First-principles data

Formula & Symmetry & Case & Functional & Surface energy referenced to the bulk and molecular H$_{2}$ [J m⁻²] \\
\hline
wurtzite Si$_{0.5}$Ge$_{0.5}$ & #186 & (11$\bar{2}$0) surface plane, 11.9 Å film, hydrogen-capped & SevenNet-l3i5 (machine-learned potential) & 0.263 \\